Calculated properties

## V2CuNi5 [#65]
DFT (r2SCAN) results
energy of formation: -0.17 eV per atom

## Cs2TlSb [P21/m]
DFT (r2SCAN) results
energy of formation: -0.48 eV per atom

## Sc4Rh3Cu [#123]
BEEF-vdW results
remark: doubtful: it includes the strain energy of another functional's geometry
energy of formation: -0.83 eV per atom

## BaNiCu2 [#166]
PET-OMat-S (machine-learned potential) results
energy of formation: 0.00 eV per atom

## Sr3In4Ge2 [#12]
SG4 results
remark: doubtful: it includes the strain energy of another functional's geometry
energy of formation: -0.45 eV per atom

## Pd2Au3Sn2 [#12]
WC results
remark: doubtful: it includes the strain energy of another functional's geometry
energy of formation: -0.28 eV per atom

## PdAuSnSb [P3m1]
hybrid DFT (HSE06) results
remark: doubtful: it includes the strain energy of another functional's geometry
energy of formation: -0.36 eV per atom

## HfAsP [#129]
DFT (r2SCAN) results
energy of formation: -0.91 eV per atom